DFT results

| formula | symmetry | theory | remark | heat of formation [eV atom⁻¹] |
|---|---|---|---|---|
| Sn4Au3 | C2/m, monoclinic | OFR2 | doubtful: it includes the strain energy of another functional's geometry | -0.13 |
| Sc2CF2 | R-3m, rhombohedral | LDA | - | -2.62 |
| Sn2TaS2Se4 | Cm, monoclinic | LDA | - | -0.54 |
| ordered Rb0.8K0.2H | R-3m, rhombohedral | vdW-DF2 | doubtful: it includes the strain energy of another functional's geometry | -0.34 |
| AuCuO2 | R-3m | MACE-MPA-0 (machine-learned potential) | - | -0.18 |
| Pd3W | P4/mmm, tetragonal | HSE06 | doubtful: it includes the strain energy of another functional's geometry | -0.08 |
| In2Ge3S3Te3 | R3m, rhombohedral | MS1 | doubtful: it includes the strain energy of another functional's geometry | -0.15 |
| PdSr3Ba | I4mm, tetragonal | r²SCAN+SOC | - | -0.30 |
| ordered Mg0.75Cd0.25O | Cmmm, orthorhombic | HSE06 | - | -2.28 |
| Cs2WF5 | P4/mmm | LDA | doubtful: it includes the strain energy of another functional's geometry | -2.68 |
| Pt3Ni2CuAl6 | Cmmm | r2SCAN | - | -0.78 |
| Mg2Ba2Sb3 | C2/m, monoclinic | LDA | doubtful: it includes the strain energy of another functional's geometry | -0.91 |
| PbCrTb | Pnma, orthorhombic | PBE | - | -0.05 |
| HgRh3La2 | R-3m, rhombohedral | vdW-DF3-opt1 | - | -0.59 |
| Ga3NiLa | I4mm, tetragonal | PET-OMat-S (machine-learned potential) | - | -0.63 |
| C6H14Fe2N4O4Se2 | P-1, triclinic | r²SCAN+rVV10 | - | -0.20 |
| BiPbCdSb | I2_12_12_1, orthorhombic | LDA | doubtful: it includes the strain energy of another functional's geometry | 0.21 |
| ordered CuGa0.5Al0.5SSe | C2, monoclinic | mBEEF | doubtful: it includes the strain energy of another functional's geometry | -0.69 |
| Cd2LaSiN | Cmcm, orthorhombic | r2SCAN | - | -0.35 |
| LiNa2F4 | Fd-3m | SevenNet-l3i5 (machine-learned potential) | - | -2.37 |
| In3Y3Si | Imm2, orthorhombic | r2SCAN | - | -0.59 |
| RhGaV6 | Pm-3, cubic | r2SCAN | - | -0.31 |
| GaNbTiHf | P4mm, tetragonal | r²SCAN+SOC | - | -0.28 |
| PbSn4Se5 | I4/m, tetragonal | PET-OMat-S (machine-learned potential) | - | -0.46 |